Simulation summary

K2AlTlTe4 in #121; PET-OMAD-S+D3(BJ) (machine-learned potential); transverse wave speed c_T in a polycrystalline solid 1.633 km s⁻¹; elastic Debye temperature θ_D 173.7 K
Ni5Cd in P4/mmm; DFT-PBEsol; transverse wave speed c_T in a polycrystalline solid 2.605 km s⁻¹; elastic Debye temperature θ_D 383.6 K